Calculated properties

With PBE, we obtain for tetragonal sodium copper selenide (NaCuSe) in P4/nmm ((110) in-plane biaxial strain of +0.8%) a lowest optical phonon at the zone centre (negative if imaginary) of 42.69 cm⁻¹.

With PBEsol, we obtain for orthorhombic Sn<sub>2</sub>SiGeO<sub>8</sub> in Cmmm a lowest optical phonon at the zone centre (negative if imaginary) of 119.6 cm⁻¹.

With r²SCAN, we obtain for tetragonal La-Au-Al compound LaAuAl<sub>3</sub> in I4mm a lowest optical phonon at the zone centre (negative if imaginary) of 83.92 cm⁻¹.

Calculations on tetragonal barium titanium niobium oxide (Ba<sub>2</sub>TiNbO<sub>6</sub>) in P4/mmm with SevenNet-0 (machine-learned potential) yield a lowest optical phonon at the zone centre (negative if imaginary) of -121.3 cm⁻¹.

With MACE-MPA-0 (machine-learned potential), we obtain for tetragonal Ni<sub>2</sub>PCl in P-4m2 a lowest optical phonon at the zone centre (negative if imaginary) of 96.20 cm⁻¹.

With revPBE, we obtain for cubic lithium copper antimonide (Li<sub>2</sub>CuSb) in F-43m ((001) in-plane biaxial strain of +2%) a lowest optical phonon at the zone centre (negative if imaginary) of 106.5 cm⁻¹.

With PBEsol, we obtain for rock salt CsI (+3% (111) biaxial strain, out-of-plane dimension fixed) a lowest optical phonon at the zone centre (negative if imaginary) of 51.73 cm⁻¹, a mean electronic relative permittivity of 2.771, a long-wavelength refractive index (mean over directions) of 1.665 and a birefringence (extraordinary less ordinary index) of -0.006. In experiments on unstrained CsI (CsCl type, Pm-3m), the electronic permittivity is 3.09. In experiments on unstrained CsI (Pm-3m), the refractive index is 1.84 (298 K, Na-activated).

With PBE+D3, we obtain for monoclinic Al<sub>4</sub>AsPSb<sub>2</sub> in Pm a lowest optical phonon at the zone centre (negative if imaginary) of 60.51 cm⁻¹.

Calculations on tetragonal ordered Sn<sub>0.1</sub>Si<sub>0.9</sub> in I-4 with GFN1-xTB (tight binding) yield a lowest optical phonon at the zone centre (negative if imaginary) of 98.93 cm⁻¹.

Calculations on orthorhombic CdHg<sub>3</sub>S<sub>3</sub>Se in Amm2 with r²SCAN yield a lowest optical phonon at the zone centre (negative if imaginary) of 18.27 cm⁻¹.

Calculations on Sc2InN3 in I4/mmm (-0.75% uniaxial strain along [001]) with PBE yield a lowest optical phonon at the zone centre (negative if imaginary) of 130.3 cm⁻¹.

With MACE-MPA-0 (machine-learned potential), we obtain for AlIn3SbN3 in R3m a lowest optical phonon at the zone centre (negative if imaginary) of 79.00 cm⁻¹.

With r²SCAN+D3(BJ), we obtain for orthorhombic BiOBr in Pnma a lowest optical phonon at the zone centre (negative if imaginary) of 36.25 cm⁻¹.

With MACE-MPA-0 (machine-learned potential), we obtain for hexagonal Ba-Pt-Cd compound BaPtCd in P-6m2 a lowest optical phonon at the zone centre (negative if imaginary) of 54.37 cm⁻¹.

Calculations on PbSi9 in C2 with MACE-MPA-0 (machine-learned potential) yield a lowest optical phonon at the zone centre (negative if imaginary) of -49.50 cm⁻¹.

Calculations on Al4TeSeS2 in P3m1 (+1.5% biaxial strain in the (0001) plane) with PBE+D3(BJ) yield a lowest optical phonon at the zone centre (negative if imaginary) of 25.72 cm⁻¹.

Calculations on CuScSSe in Pmm2 with PET-MAD-S 1.6 (machine-learned potential) yield a lowest optical phonon at the zone centre (negative if imaginary) of 56.98 cm⁻¹.

Calculations on Zr<sub>2</sub>CSe MAX phase in P6<sub>3</sub>/mmc with SevenNet-0 (machine-learned potential) yield a lowest optical phonon at the zone centre (negative if imaginary) of 61.07 cm⁻¹.

Calculations on KMgH3 in Pm-3m with PBE+D3 yield a lowest optical phonon at the zone centre (negative if imaginary) of 174.9 cm⁻¹.

With PBE, we obtain for trigonal BaSi<sub>2</sub> a lowest optical phonon at the zone centre (negative if imaginary) of 135.9 cm⁻¹.

Calculations on tetragonal Li-Bi compound LiBi in P4/mmm with LDA yield a lowest optical phonon at the zone centre (negative if imaginary) of 186.3 cm⁻¹.

With PBEsol, we obtain for t-ZrO<sub>2</sub> (-1.5% (001) biaxial strain, out-of-plane dimension fixed) a lowest optical phonon at the zone centre (negative if imaginary) of 147.8 cm⁻¹, a mean electronic relative permittivity of 5.598, a long-wavelength refractive index (mean over directions) of 2.366 and a birefringence (extraordinary less ordinary index) of -0.089. Experimentally, ZrO2 (tetragonal, P42/nmc) has a refractive index of 2.05 (film, visible region, approximate). Experimentally, unstrained ZrO2 (baddeleyite, P21/c) has a size of the birefringence of 0.07 (single crystal, at 589 nm). Experimentally, unstrained ZrO2 (tetragonal, P42/nmc) has an electronic permittivity of 4.9 (orientation average).

Calculations on rock-salt TiN in Fm-3m (+1% biaxial strain in the (110) plane) with PET-OMAD-S (machine-learned potential) yield a lowest optical phonon at the zone centre (negative if imaginary) of 508.0 cm⁻¹.

With PBE, we obtain for trigonal Mg<sub>2</sub>ZnPAs in P3m1 a lowest optical phonon at the zone centre (negative if imaginary) of 110.3 cm⁻¹.